Simulation summary

dried amorphous SiO2, with strained, exposed Si and 1.4 free OH per nm², reaction Hf(NMe2)4 → HfC4H12N2* + C2H6N* + C2H6N* (Hf(NMe2)4 = tetrakis(dimethylamido)hafnium) at a full inhibitor layer of butanethiol (bound by BuSH → C4H9S* + H*; 0.7 per nm²), 1.45 nm² cell, gas at 10 Pa by transition-state theory on optB88-vdW//r2SCAN+rVV10 (remark: not checked against measurements; an unconfirmed saddle; one patch of a glass that a learned potential made; the slab has a lower form; with estimated vibrations) -> log10 of the forward rate constant from the adsorbed state (s⁻¹) at 250 °C 3.2
clean (0001) surface of ruthenium, reaction OctPO3H2 → C8H18O3P* + H* (by C-H scission; OctPO3H2 = octylphosphonic acid), surface cell area 1.57 nm², p = 10 Pa by transition-state theory on optB88-vdW//r2SCAN+rVV10 (remark: r2SCAN+rVV10 missed its lab check on sticking probabilities; crowded by its periodic images; with estimated vibrations) -> log10 of the forward rate constant from the adsorbed state (s⁻¹) at 250 °C 5.1
OH-terminated amorphous Al<sub>2</sub>O<sub>3</sub> (7.2 OH nm⁻²), reaction O-H* + MoF6 → O-MoF5* + HF at a full inhibitor layer of ethanol (bound by EtOH + OH* → C2H5O* + H2O; 5.4 per nm²), less one molecule per cell,, surface cell area 1.11 nm², p = 10 Pa by transition-state theory on HSE06-D3(BJ)//r2SCAN+rVV10 (remark: not checked against measurements; one patch of a glass that a learned potential made; the slab has a lower form; with estimated vibrations) -> log10 of the forward rate constant from the adsorbed state (s⁻¹) at 400 °C 2.9
clean (110) surface of tungsten, reaction [C2H3O2]* + HfCl4 → Cl* + [C2H3O2]HfCl3* at a full inhibitor layer of acetic acid (bound by AcOH → C2H3O2* + ½ H2; 7.4 per nm²), surface cell area 1.48 nm², p = 10 Pa by transition-state theory on optB88-vdW//r2SCAN+rVV10 (remark: not checked against measurements; an unconfirmed saddle; with estimated vibrations) -> log10 of the forward rate constant from the adsorbed state (s⁻¹) at 250 °C -15.9
OH-terminated amorphous Ta<sub>2</sub>O<sub>5</sub> (4.7 OH nm⁻²), reaction MoCl5 → MoCl4* + Cl* at a full inhibitor layer of ethanol (bound by EtOH + OH* → C2H5O* + H2O; 4.7 per nm²), surface cell area 1.27 nm², p = 10 Pa by transition-state theory on rev-vdW-DF2//r2SCAN+rVV10 (remark: not checked against measurements; an unconfirmed saddle; one patch of a glass that a learned potential made; the slab has a lower form; with estimated vibrations) -> log10 of the forward rate constant from the adsorbed state (s⁻¹) at 400 °C 8.8
a-Si<sub>3</sub>N<sub>4</sub> with an areal density of 4.3 per nm² for NH<sub>2</sub> and 4.3 per nm² for NH, reaction MoO2Br2 → MoO2Br2* (in which the surface's Si-N bond parts) at a full inhibitor layer of acetylacetone (enol) (bound by Hacac + NH2* → C5H7O2* + NH3; 3.4 per nm²), less one molecule per cell,, surface cell area 1.16 nm², p = 10 Pa by transition-state theory on optB88-vdW//r2SCAN+rVV10 (remark: not checked against measurements; an unconfirmed saddle; its edge-sharing tetrahedra may be unusually reactive; one patch of a glass that a learned potential made; the slab has a lower form; with estimated vibrations) -> log10 of the forward rate constant from the adsorbed state (s⁻¹) at 400 °C -1.9
OH-terminated amorphous HfO<sub>2</sub> (6.7 OH nm⁻²), reaction O-H* + MoO2Cl2 → O-MoO2Cl* + HCl at a full inhibitor layer of butylphosphonic acid (bound by BuPO3H2 + OH* → PC4H10O3* + H2O; 3.3 per nm²), surface cell area 1.19 nm², p = 10 Pa by transition-state theory on rev-vdW-DF2//r2SCAN+rVV10 (remark: not checked against measurements; one patch of a glass that a learned potential made; with estimated vibrations) -> log10 of the forward rate constant from the adsorbed state (s⁻¹) at 400 °C 6.7
hydroxylated monoclinic ZrO2(-111), with 4.5 bridging OH per nm², reaction O-[C3H9Si]* + Zr(NMe2)4 → O-Zr(NMe2)3* + [C3H9Si]NMe2 (Zr(NMe2)4 = tetrakis(dimethylamido)zirconium) at a full inhibitor layer of (dimethylamino)trimethylsilane (bound by SiMe3(NMe2) + H* → SiC3H9* + C2H7N; 3.0 per nm²), less one molecule per cell,, 1.33 nm² cell, gas at 10 Pa by transition-state theory on rev-vdW-DF2//r2SCAN+rVV10 (remark: not checked against measurements; from a constrained structure, not a true saddle; the top may be a constrained point on the way into the layer; with estimated vibrations) -> log10 of the forward rate constant from the adsorbed state (s⁻¹) at 250 °C -0.4